Computed values

## GaAs, O$_\text{As}$-H$_\text{i}$, charge +2, atom: Ga with 1 O at 2.05 Å and 3 As at 2.42 to 2.50 Å, 2.1 Å from the defect
PBEsol ΔSCF on r2SCAN geometries results
remark: such values missed their lab check, which had only other elements; one k-point can split like atoms by about 0.3 eV
core-level Ga 2p binding-energy shift (relative to the perfect crystal): 0.79 eV

## gas-phase dissociative electron attachment e⁻ + PH2(OiPr) → PH(OiPr) + H⁻
B2GP-PLYP-D3(BJ)//ωB97X-D3(BJ) results
remark: not checked against measurements
thermochemical threshold energy at 0 K: 2.66 eV

## an O vacancy with added NH near the interface of amorphous Al2O3 on bixbyite In2O3(001), 0.1 Å into the amorphous Al2O3 from interface 1
DFT (r2SCAN) results
remark: one site in one model; includes a wider rearrangement of the stack; not checked against measurements
binding energy (positive if bound) relative to a free NH radical (charge +1 before and after): 3.03 eV
binding energy (positive if bound) relative to a free NH radical (charge 0 before and after): 4.25 eV

## AlI⁻ formation by gas-phase elimination of atomic Br from AlBrI⁻
ωB97M-V//ωB97X-D3(BJ) results
remark: not checked against measurements
dissociation energy at 0 K: 4.54 eV

## hydroxylated hexagonal La2O3(0001), with 10.0 OH per nm²
r2SCAN+rVV10 results
remark: one of several forms of this termination; the surface is metastable, as it has a lower form; a thin slab's edges, which may be those of its other face
valence band maximum relative to the vacuum level: -4.59 eV

## HfSiO$_{4}$ in I4$_{1}$/amd, V$_\text{Si}$, charge +1, spin 3/2, about Cs symmetry, nucleus: Si with 4 O at 1.63 Å, 3.69 Å from the atom with the most spin
hybrid DFT (HSE06) results
remark: this charge is never the stable one; a lower, rearranged state exists; the state is in doubt; the ground state is unsure; the isotropic part lacks core polarization
isotropic ²⁹Si hyperfine coupling a: -7.82 MHz
axial ²⁹Si hyperfine coupling b (A∥ = a + 2b): -0.98 MHz

## N-doped 4H-SiC (P6₃mc, 3.0×10²¹ cm⁻³, 6.25% of Si sites substituted), periodic neutral impurity centers of C$_{1h}$ symmetry, pseudo-cubic site with a first shell of 4 C, pristine r2SCAN lattice vectors, non-SOC calculation
HSE06 on r2SCAN geometries results
remark: not checked against measurements
calculated band gap of the undoped host: 3.137 eV

## borophosphosilicate glass with three B and two P to 14 Si (modelled as Si28B6P4O75), reaction P=O + H2O → P(OH)-OH of one molecule with one P=O bond, at one 1.45 Å bond picked as typical, with the attacked P bonded to O at 1.45, O at 1.57, O at 1.57 and O at 1.58 Å, and the double bond's O to P at 1.45 Å, the 1st of 2 such
PBE0-D3(BJ) on r2SCAN+rVV10 geometries results
remark: not checked against measurements; the glass is a bond-switching model; other bonds change too
energy of the molecule beside the bond before it reacts (relative to the free gas and the empty glass): -0.54 eV

## gaseous Rh(NMe2)3⁺, doublet, cation of: tris(dimethylamido)rhodium
ωB97M-V//ωB97X-D3(BJ) results
remark: a structure keeps a stray imaginary mode
electronic energy of the quartet relative to the doublet: 0.48 eV

## EtCOOH adsorbed on bare α-Al2O3(0001), molecularly adsorbed at 0.73 per nm²
RPBE-D3//r2SCAN+rVV10 results
remark: at best metastable, as a reacted form is lower in r2SCAN+rVV10
adsorption energy (negative if bound): -1.51 eV

## β-Si3N4(0001) with 6.0 OH and 6.0 NH per nm², reaction N-H* + Mo(C6H6)2 → N-Mo(C6H6)(C6H6·H)*, 1.50 nm² cell
rev-vdW-DF2//r2SCAN+rVV10 results
remark: r2SCAN+rVV10 missed its lab check on barriers; a higher saddle may lie on the way; a lower path may exist; a structure isn't fully relaxed; from a constrained structure, not a true saddle; its electronic state is in doubt; the path was followed in a higher electronic state; the saddle may be that of another motion; the slab has a lower form
transition-state energy (relative to the separated reactants): 2.38 eV

## a-Ga-Zn-O (cation ratio Ga:Zn = 5:1), O atom (bonded to 3 Ga at 1.84 to 2.15 Å), melt-quench model no. 1, without defects
LAK on r2SCAN geometries results
remark: such values missed their lab check; a learned potential made the glass
quadrupole coupling C_Q of ¹⁷O: 5.47 MHz